DFT results

We ran GGA-PBE on a (110)-oriented zinc blende BeS surface (thickness t = 15.5 Å) and found that its E_vac − E_VBM is 6.5 eV.
When a (10-10)-oriented 4H-SiC surface (8.0-Å-thick slab passivated with hydrogen) is calculated with GGA-PBE, the E_vac − E_VBM is 5.0 eV.